Simulation summary

BiFePbSrO6 (F-43m), on the lattice of SrPbFeNbO6 | DFT (r2SCAN) | density of states within about 0.2 eV of the Fermi energy: 0.057 states/eV per atom | electron spin polarization in an energy window around EF: 49.25 % | largest local magnetic moment (spin contribution): 3.942 μ_B
YAu2As2 (P-3m1) | DFT (r2SCAN) | density of states within about 0.2 eV of the Fermi energy: 0.285 states/eV per atom | direction-averaged Drude plasma frequency: 4.278 eV | basal-plane Drude plasma energy ħω_p: 3.769 eV | c-axis Drude plasma frequency: 5.148 eV | direction-averaged ρλ: 20.83 10⁻¹⁶ Ω m² | product of resistivity and electron mean free path in the ab plane: 25.77 10⁻¹⁶ Ω m²